CaCu(SeO3)2 in C2/c by r2SCAN and HSE06 -> ε_inf 3.36, vibrational part of the static dielectric constant 4.01, RI 1.83, birefringence Δn 0.226, reflectance in the transparent region below the gap 0.086, electronic polarizability 14.9 Å³ per formula unit
KBPO4F in Cc, at 300 K by r²SCAN -> median group velocity vg of the heat carriers in the most thermally resistive direction 1.9 km/s, median phonon scattering time for heat-carrying modes in the direction of poorest heat conduction 4.2 ps
MgPd6Bi in P4/mmm by PBEsol + SOC -> ρ(300 K) 25.0 μΩ cm
Sr4V3O10 in Immm by r2SCAN+U -> V–O nearest-neighbor distance 1.86 Å, Sr–O nearest-neighbor distance 2.51 Å
Sr5Bi3 in P6_3/mcm, Bi 4f core level, reference: bismuth, in space group 166 by r²SCAN -> BE relative to EF 156.63 eV, core-level shift (CLS) -0.37 eV, initial-state component of the XPS chemical shift -0.57 eV, screening correction to the initial-state core-level shift 0.20 eV
Cu2MnGeTe2S2 in C2 by r²SCAN -> first moment of the normalized copper partial phonon density of states 117 1/cm, first moment of the normalized manganese partial phonon density of states 151 1/cm, first moment of the normalized germanium partial phonon density of states 184 1/cm, first moment of the normalized tellurium partial phonon density of states 114 1/cm, first moment of the normalized sulfur partial phonon density of states 255 1/cm
FeGaTeO6 in P-31c by r2SCAN+U and HSE06 -> static dielectric constant 16.8
Ge2S3 in Pnma by r2SCAN+rVV10 and r2SCAN -> wavenumber of the most intense infrared band 207 1/cm, IIR of the strongest band 625 km/mol, infrared intensity sum 2069 km/mol, highest polar LO phonon frequency 369 1/cm